Simulation summary

At the rev-vdW-DF2 level, H2O adsorbed on Mo(111) (remark: this method missed its lab check on binding energies) shows a harmonic free energy of adsorption at 10 Pa (200 °C) of 0.29 eV, a harmonic free energy of adsorption at 10 Pa (300 °C) of 0.50 eV and a harmonic free energy of adsorption at 10 Pa (400 °C) of 0.71 eV.
According to r2SCAN on HSE06 geometries, interstitial Tc in diamond cubic Si (space group Fd-3m) (charge -1, spin 1, about Td symmetry, nucleus: Si with 4 Si at 2.35 to 2.38 Å and 1 Tc at 2.72 Å, 2.72 Å from the atom with the most spin, mean of 6 alike) (remark: sensitive to the k-mesh) has a net spin on the atom (in its Voronoi cell) of 0.002 electrons.
According to rev-vdW-DF2//r2SCAN+rVV10, the reaction O-H* + HfCp2Cl2 → O-Hf(C5H5)Cl2* + CpH (with further changes of bonds; HfCp2Cl2 = dichlorobis(cyclopentadienyl)hafnium) on amorphous TiO2 with 4.1 OH per nm² (1.46 nm² cell) (remark: not checked against measurements; one patch of a glass that a learned potential made) has a reaction energy (from the separated reactants to the adsorbed products) of -0.81 eV.
According to ωB97M(2)//PBE0-D3(BJ), gaseous Fe(tfac)3 (tfac: trifluoroacetylacetonato) (remark: a ground state's spin is unsure) has an energy of the doublet relative to the sextet of -23.5 kJ/mol and an energy of the quartet relative to the sextet of 41.6 kJ/mol.
At the r2SCAN+rVV10//rev-vdW-DF2 level, SiHF2 adsorbed on δ-Ni2Si(100) (b < a < c setting) with Ni termination (remark: the same calculation in rev-vdW-DF2 missed its lab check) shows a formation energy (against HF(g), SiH4(g) and H2(g)) of -4.30 eV.
At the DFT-LDA level, Si-doped t-Hf0.5Zr0.5O2 (P42/nmc, 6.25% Si on cation sites) (clamped to the polar phase's (001) plane at +1% biaxial strain, in its own lowest orientation, one quasi-random Hf15Zr15Si2O64 cell) (remark: not checked against measurements; the tetragonal cell is distorted, and is tetragonal only on average) shows a mean optical permittivity of 5.16.
At the DLPNO-CCSD(T)/CBS//B3LYP-D4 plus ωB97M-V/SMD solvation with no outer waters level, the ligand exchange [VOF2(HF)(H2O)2]⁺ + HF → [VOF2(HF)2(H2O)]⁺ + H2O in water (remark: not checked against measurements, and ωB97M-V/SMD's mean absolute error on binding constants is 8.1 log units) shows a log10 of the equilibrium constant at 25 °C of -10.9.
According to PBE0-D3(BJ), gaseous Al(NMe2)2(OiPr) has a Al-N distance (centre to ligand) of 1.775 Å, a Al-O distance (centre to ligand) of 1.690 Å, an intrinsic atomic orbital charge on the central Al of 1.27 e and a Bader charge on the central Al of 2.46 e.